Simulation summary

Formula, Symmetry, Theory, Result
Ag6AuSb, "P4/mmm, No. 123", DFT-r2SCAN, mean net atomic charge of Ag from Bader analysis 0.06 e; mean net atomic charge of Au from Bader analysis -0.37 e; mean net atomic charge of Sb from Bader analysis 0.03 e
Pd2Au5Ga, Pbam, DFT-r2SCAN, density of states at the Fermi level with spin-orbit coupling 0.27 per eV per atom
C9H15NO2, "P1, No. 1", r²SCAN+rVV10, elastic constant C45 -1.0 GPa; elastic constant C46 -0.2 GPa; elastic constant C56 -1.7 GPa
La3Ga4Cl, I4/mcm, DFT-r2SCAN, mean net atomic charge of La from Bader analysis 1.43 e; mean net atomic charge of Ga from Bader analysis -0.85 e; mean net atomic charge of Cl from Bader analysis -0.91 e
Ba2BiAlS5, Cmc21, r²SCAN+rVV10, Bi-site Vzz -25.1 ×10²¹ V/m²; EFG asymmetry parameter η at the Bi site 0.12; magnitude of CQ(Bi) 256 MHz; highest-frequency Bi NQR line 42.6 MHz; Al-site Vzz -1.58 ×10²¹ V/m²; EFG asymmetry parameter η at the Al site 0.50
MgGaAlTeSe3, P1, r²SCAN+rVV10, elastic constant C45 -0.7 GPa; elastic constant C46 -0.8 GPa; elastic constant C56 1.2 GPa
Cr2NiRh, "P4/mmm, No. 123", DFT-r2SCAN, number of electrons in occupied 3d states per Cr atom 5.0; barycentre of the filled part of the Cr 3d band referenced to the Fermi energy -2.03 eV; number of electrons in occupied 3d states per Ni atom 8.8; barycentre of the filled part of the Ni 3d band referenced to the Fermi energy -2.05 eV; number of electrons in occupied 4d states per Rh atom 8.3; barycentre of the filled part of the Rh 4d band referenced to the Fermi energy -3.03 eV
Sr2Ag2BiSb, "P-6m2, No. 187", r²SCAN+rVV10, volume per atom 28.8 Å^3/atom
Tl2TeI6, "P2_1/c, No. 14", r²SCAN+rVV10, hull distance 0.0 meV atom⁻¹; cohesive energy Ec 2.20 eV/atom; theoretical density 5.98 g cm⁻³; heat of formation with spin-orbit effects included -0.380 eV/atom
ZnCoPu2O8, "Cmmm, No. 65", r²SCAN+U, formation energy -2.20 eV/atom
K3V2Cl7, I4/mmm, r²SCAN+U+rVV10, minimum V–Cl interatomic distance 2.46 angstrom; minimum K–Cl interatomic distance 3.06 angstrom
Tl2OsCl4F2, "C2/m, No. 12", r²SCAN+rVV10, hull distance 9 meV atom⁻¹; cohesive energy Ec 3.60 eV/atom; theoretical density 6.38 g cm⁻³; heat of formation with spin-orbit effects included -1.300 eV/atom
BaZrAs2, "R-3m, No. 166", r²SCAN+rVV10, CIE L* 66; a* (CIELAB colour) 6; CIELAB b* 9; C*ab 11
BaSr5Mg6, "Cmmm, No. 65", DFT-r2SCAN, CIE L* 81; a* (CIELAB colour) -6; CIELAB b* 0.00; C*ab 6
LaY4Sb5, Immm, r²SCAN+rVV10, minimum Y–Sb interatomic distance 3.09 angstrom; minimum La–Sb interatomic distance 3.13 angstrom
Sc4CoRh2Zn, R-3m, DFT-r2SCAN, number of electrons in occupied 3d states per Zn atom 9.9; barycentre of the filled part of the Zn 3d band referenced to the Fermi energy -7.41 eV